Computed values

When L10 NiFe (110) (8.7 Å thick) is calculated with DFT (PBE), the average DOS within approximately ±0.2 eV of the Fermi level is 0.820 states/eV per atom, the spin polarisation near the Fermi level is -60.80 % and the maximum spin magnetic moment on a single atom is 3.107 μ_B.
When WMoGeSi3 [Amm2] is calculated with vdW-DF-cx, the average DOS within approximately ±0.2 eV of the Fermi level is 0.096 states/eV per atom.
When B27 titanium monosilicide (010) (9.1 Å thick) is calculated with PW91, the average DOS within approximately ±0.2 eV of the Fermi level is 0.596 states/eV per atom.
We ran DFT (PBE) on WMo₂C₃ [P6̄m2] and found that its average DOS within approximately ±0.2 eV of the Fermi level is 0.183 states/eV per atom.
When FeCoPtNi [Pmm2] is calculated with DFT (PBEsol), the average DOS within approximately ±0.2 eV of the Fermi level is 1.023 states/eV per atom, the average band velocity magnitude at EF is 2.774 10⁵ m/s, the spin polarisation near the Fermi level is -60.30 % and the maximum spin magnetic moment on a single atom is 2.749 μ_B.
We ran PBE+D3(BJ) on a freestanding sheet of BaZrTe₆ [Amm2] (number of layers: 2) and found that its average DOS within approximately ±0.2 eV of the Fermi level is 0.374 states/eV per atom.
When TaMoC₂ (112̄0) [P6̄m2] (8.9 Å thick) is calculated with DFT (PBEsol), the average DOS within approximately ±0.2 eV of the Fermi level is 0.561 states/eV per atom.
When CoNiGeSi (010) [P2₁/m] (9.7 Å thick) is calculated with RPBE, the average DOS within approximately ±0.2 eV of the Fermi level is 0.495 states/eV per atom.
We ran DFT (PBE) on ReRu₃ (0001) [P6₃/mmc] (8.6 Å thick) and found that its average DOS within approximately ±0.2 eV of the Fermi level is 1.194 states/eV per atom.
We ran DFT (PBE) on ZrTaC₂ (101̄0) [R3̄m] (5.6 Å thick) and found that its average DOS within approximately ±0.2 eV of the Fermi level is 0.547 states/eV per atom.
When a thin film exposing the (001) face of MgCuAl₂ (thickness ≈ 14 Å) is calculated with DFT (PBE), the average DOS within approximately ±0.2 eV of the Fermi level is 0.357 states/eV per atom.
We ran DFT (PBE) on hexagonal close-packed aluminum (101̄0) (14.8 Å thick) (remark: doubtful) and found that its average DOS within approximately ±0.2 eV of the Fermi level is 0.462 states/eV per atom.